stannite-type Cu2MgSnS4, neutral Cu monovacancy, Cu-rich | r²SCAN | formation energy 0.76 eV
Ba7NiTa16O48 (space group Cm), no spin | B3LYP | formation energy from the elements -3.20 eV per atom
ErAsSe (space group Pnma), (100) surface | RPBE (remark: on (100), C nearest to Se, O to Er and Se) | RPBE dissociative adsorption energy of CO2 (adjacent fragments) 3.09 eV
ErPtSi (space group Pnma), (101) surface | r²SCAN | specific surface energy 1.35 J m-2
PrFe2Ge2 (space group I4/mmm) | r²SCAN | D_calc 7.43 g/cm3 | energy relative to competing phases 18 meV atom⁻¹ | DOS at the Fermi level 0.47 per eV per atom
Th4As3S (space group P2/c), (121) surface | r²SCAN | specific surface energy 0.87 J m-2
Ba5V3O12F (space group P63/m) | r2SCAN+rVV10 | average volume per atom 17.4 Å³/atom
SiAs4Te8 (space group F-43m), (100) surface | r2SCAN+rVV10 | specific surface energy 0.25 J m-2
YZr4N4 (space group I4/m), (110) surface | r2SCAN+rVV10 | specific surface energy 2.16 J m-2
Na3GdI2Br4 (space group C2), (10-1) surface | r²SCAN | specific surface energy 0.20 J m-2
Ta2Al4C5 (space group R-3m) | r²SCAN | E_surf for the lowest-energy termination of the most easily formed face in the C-rich limit 1.14 J m-2 | work function of the most stable termination of the lowest-energy surface in the C-rich limit 3.67 eV
YTa3N6 (space group P21/m), Mo replacing Y | the study of a defect in HSE06 (with r2SCAN's lattice and size correction) | min(ET − EV, EC − ET) for the deepest defect level in HSE06 0.14 eV
Sc5Ni4Si6 (space group Immm) | GGA-PBEsol | formation energy from the elements -0.92 eV per atom
TlIn2GaTe4 (space group I222) | HSE | calculated smallest direct band-gap energy Eg,dir 0.55 eV
Hg3TeS2 (space group C2) | r2SCAN with spin-orbit coupling | CBM spin splitting (r2SCAN) 67 meV | coefficient of the k-linear term in the conduction-band-edge spin splitting calculated with r2SCAN 0.63 eV Å | relative weight of the Rashba component in the r2SCAN conduction-band-edge spin texture 82 % | fraction of the CBM spin texture along a single axis (r2SCAN) 77 % | overall uniaxial spin fraction at the conduction band minimum in r²SCAN 76 % | r2SCAN VBM valley splitting 0.000 meV
Sc4BS3 (space group Cmmm) | r2SCAN+rVV10 | calculated bandgap energy 0.00 eV